Calculated properties

With LAK on r2SCAN geometries, we obtain for an O atom (neighbours Ga at 1.83 Å (which has 4 O), Ga at 1.86 Å (5 O), Ga at 2.05 Å (5 O); H at 2.28 Å; 2.28 Å from the defect) at interstitial H (charge -1; as H on metal; nearest metals Ga at 1.5 Å, Ga at 1.7 Å, Ga at 2.9 Å, In at 3.0 Å and In at 3.3 Å) in amorphous indium-gallium oxide (1:1 In:Ga) (remark: such values missed their lab check; a learned potential made the glass; usually not the lowest form at this charge) an oxygen-17 quadrupolar coupling C_Q of 5.54 MHz and a ηQ of 0.51. With r2SCAN meta-GGA, we obtain for an O atom (bonded to 2 Ga and 1 Zn; 2.99 Å from the defect) at interstitial H (charge +1; as a hydroxyl; nearest metals Zn at 2.4 Å, In at 2.5 Å, Zn at 2.6 Å, Ga at 2.8 Å and Zn at 3.5 Å) in amorphous multicomponent oxide with In, Ga and Zn cations in a mole ratio of 1:3:2 (remark: such values missed their lab check; a learned potential made the glass) an oxygen-17 quadrupolar coupling C_Q of 5.71 MHz and a ηQ of 0.43. With HSE06 on r2SCAN geometries, we obtain for an O atom (bonded to 2 In and 1 Zn; 3.93 Å from the defect) at an O vacancy with one H 2.2 Å away (charge -1; as H on metal; the missing O was bonded to 2 In and 1 Ga; the metals nearest to the vacant site are In at 1.4 Å, In at 1.9 Å, Ga at 2.9 Å, Zn at 3.0 Å and Ga at 3.1 Å) in low-density a-InGaZnO4 (ρ = 5.53 g/cm³) (remark: such values missed their lab check; a learned potential made the glass; it may ionize in a larger cell; metals trap two of the electrons, and in HSE06 such forms are almost never as stable as charge +1) an oxygen-17 quadrupolar coupling C_Q of 4.30 MHz. With r2SCAN meta-GGA, we obtain for an O atom (bonded to 3 In and 1 Zn at 1.95 to 2.21 Å) in amorphous In-Ga-Zn oxide (In:Ga:Zn = 3:1:1) (defect-free, quenched sample 6) (remark: such values missed their lab check; a learned potential made the glass) an oxygen-17 quadrupolar coupling C_Q of -1.54 MHz and a ηQ of 0.89. Calculations on an O atom (bonded to 3 In; 2.82 Å from the defect) at an O vacancy holding two H (charge +2; as one H on metal and a hydroxyl; the missing O was bonded to 2 In and 2 Zn; nearest metals Zn at 2.2 Å, In at 2.2 Å, Zn at 2.3 Å, In at 2.6 Å and In at 2.9 Å) in amorphous indium-zinc oxide (2:1 In:Zn) with r2SCAN meta-GGA (remark: such values missed their lab check; a learned potential made the glass; includes a lasting rearrangement of the glass) yield an oxygen-17 quadrupolar coupling C_Q of 5.53 MHz and a ηQ of 0.27. Calculations on an O atom (bonded to 1 In and 2 Ga; 3.23 Å from the defect) at an O vacancy holding two H (charge +2; as one H on metal and a hydroxyl; the missing O was bonded to 2 In and 2 Ga; nearest metals Ga at 1.8 Å, Ga at 1.9 Å, In at 2.7 Å, In at 3.2 Å and Ga at 3.5 Å) in amorphous indium-gallium oxide (2:1 In:Ga) with HSE06 on r2SCAN geometries (remark: such values missed their lab check; a learned potential made the glass; includes a lasting rearrangement of the glass) yield an oxygen-17 quadrupolar coupling C_Q of 4.45 MHz. With HSE06 on r2SCAN geometries, we obtain for an O atom (bonded to 1 In and 2 Ga at 1.83 to 2.16 Å) in amorphous In-Ga oxide (In:Ga = 1:5) (defect-free, quenched sample 4) (remark: such values missed their lab check; a learned potential made the glass; the sign means little, as η is near 1) an oxygen-17 quadrupolar coupling C_Q of 3.74 MHz. Calculations on an O atom (bonded to 2 Ga and 1 Zn; 3.20 Å from the defect) at interstitial H (charge +1; as a hydroxyl; nearest metals Ga at 2.3 Å, Ga at 2.4 Å, Ga at 2.6 Å, Zn at 2.6 Å and Zn at 3.0 Å) in amorphous gallium-zinc oxide (2:1 Ga:Zn) with r2SCAN meta-GGA (remark: such values missed their lab check; a learned potential made the glass) yield an oxygen-17 quadrupolar coupling C_Q of 5.16 MHz and a ηQ of 0.54.